| compound | symmetry | system | functional | remark | result |
|---|---|---|---|---|---|
| monoclinic zirconium tantalum tungsten carbide (Zr2Ta2WC5) | C2/m, No. 12 | neutral zirconium vacancy (V_Zr), 30 atoms/cell | rev-vdW-DF2 | - | density of states within about 0.4 eV of the Fermi level 0.268 states/eV per atom |
| rhombohedral lanthanum cobalt silicide (La2CoSi) | R3m, No. 160 | - | DFT (r2SCAN) | - | lattice constant a 4.091 Å; lattice constant c 23.31 Å; density 5.380 g/cm³; mean distance to the nearest neighbour 2.683 Å; shortest distance between two atoms 2.362 Å |
| Ba5V5O14 | P-3m1 | - | AM05 | - | density of states within about 0.4 eV of the Fermi level 0.380 states/eV per atom; spin polarisation near the Fermi level 40.96 %; largest spin moment on one atom 1.716 μB |
| Ba2InTe4 | P21/m | (100) surface, 7.8 Å film | r2SCAN+SOC | - | surface energy 0.4 J/m2 |
| monoclinic hafnium titanium carbide (Hf2Ti3C4) | C2/m, No. 12 | boron at the carbon position (B_C) (next to 1 Hf and 5 Ti), substituted fraction x = 1/12 | DFT-PBEsol | - | density of states within about 0.4 eV of the Fermi level 0.293 states/eV per atom |
| tetragonal barium magnesium bismuth hydride (BaMgBiH) | P4/nmm, No. 129 | - | DFT-PBEsol | - | energy of formation -0.7 eV/atom |
| monoclinic SnGe5Si2 | Pm, No. 6 | neutral silicon antisite on the tin site (Si_Sn), 32 atoms/cell | hybrid DFT (HSE06) | - | calculated widest gap near the Fermi level 0.406 eV; calculated gap between filled and empty levels 0.406 eV |
| rhombohedral barium gadolinium oxide (BaGdO2) | R-3m, No. 166 | - | DFT-PBEsol | - | bulk modulus 108 GPa |
| rhombohedral calcium copper selenide (CaCu3Se3) | R-3, No. 148 | - | DFT (r2SCAN) | - | density of states within about 0.4 eV of the Fermi level 0.623 states/eV per atom |
| (10-10) rhombohedral Sr-Au-Cu compound SrAu2Cu surface | R-3m, No. 166 | t_film = 7.7 Å | DFT (r2SCAN) | - | mean distance to the nearest neighbour 2.726 Å; distance between the film's outermost nuclei 6.205 Å; shortest distance between two atoms 2.546 Å |
| Ti4CrPd3 | P4/mmm | (110) surface, 10.3 Å film | DFT-PBEsol | - | net moment 0.2 μB/atom |
| cubic potassium sodium gallium hydride (KNa2GaH6) | Fm-3m, No. 225 | - | PET-OMAD-S (machine-learned potential) | - | highest zone-centre vibration of the computed cell 1528 cm⁻¹ |
| trigonal barium iron bismuth oxide (Ba3Fe2BiO9) | P-3m1, No. 164 | neutral iron vacancy (V_Fe), 30 atoms/cell | r2SCAN+rVV10 | - | density of states within about 0.4 eV of the Fermi level 0.279 states/eV per atom; spin polarisation near the Fermi level 26.26 %; net spin moment of the cell 10.06 μB; largest spin moment on one atom 3.384 μB |
| hexagonal Sr-Ru-Ga compound Sr2RuGa3 | P63/mmc, No. 194 | - | DFT-PBEsol | without LO-TO splitting | top optical phonon 212 cm-1 |
| Ba-Pd-Sn compound BaPdSn3 | - | (100)-cut slab, around 10 angstroms thick, outermost palladium swapped out for platinum | DFT (r2SCAN) | - | work function 3.8 eV |
| monoclinic zirconium cobalt silicide (ZrCoSi) | P21/m, No. 11 | (010) face, t_film = 5.7 Å | DFT (LDA) | - | work function 4.4 eV |